gallium(III) sulfide [#36] by r2SCAN+rVV10 → density 3.63 g/cm³, cohesive energy 3.86 eV/atom [experiment: Ga2S3 (Cc): cohesive energy = 3.92 eV per atom (heats of formation); Ga2S3 (β): density = 3.63 g/cm³ (300 K)]
magnesium oxide [#136] by DFT (r2SCAN) → density 2.71 g/cm³, cohesive energy 5.11 eV/atom [experiment: MgO (Fm-3m): cohesive energy = 998.57 kJ/mol (298 K); MgO (halite structure, Fm-3m): density = 3.581 g/cm³ (calculated from X-ray cell)]
TiO2(N2O4) [#2] by r2SCAN+U+rVV10 → density 2.56 g/cm³, energy above competing phases 49 meV/atom
Ba4ScCrRu2O12 [P4/mmm] by DFT (r2SCAN) → density 6.63 g/cm³, energy above competing phases 27 meV/atom, cohesive energy 5.68 eV/atom
Na2Mn2S3 [C2/c] by DFT (r2SCAN) → density 2.83 g/cm³, energy above competing phases -22 meV/atom, cohesive energy 3.74 eV/atom
BaIn2BiSb [#164] by r2SCAN+rVV10 → density 6.38 g/cm³, energy above competing phases 14 meV/atom, cohesive energy 3.16 eV/atom, states at Fermi level 0.00 per eV per atom
FrDy2AlO5 [#155] by DFT (r2SCAN) → density 7.74 g/cm³, energy above competing phases 59 meV/atom
GeTaN3 [#62] by DFT (r2SCAN) → density 8.00 g/cm³, energy above competing phases 62 meV/atom, cohesive energy 5.93 eV/atom
alpha-NiMoO4 [C2/m] by r2SCAN+U → density 4.92 g/cm³, energy above competing phases -61 meV/atom
LaFe2SbO6 [#36] by DFT (r2SCAN) → density 6.30 g/cm³, energy above competing phases 72 meV/atom, cohesive energy 5.39 eV/atom
ScRuSn2 [#64] by DFT (r2SCAN) → density 7.85 g/cm³, energy above competing phases 146 meV/atom, cohesive energy 4.56 eV/atom, states at Fermi level 0.21 per eV per atom
Sr15Ni5O24 [#47] by DFT (r2SCAN) → density 5.36 g/cm³, energy above competing phases 28 meV/atom, cohesive energy 5.10 eV/atom, states at Fermi level 0.12 per eV per atom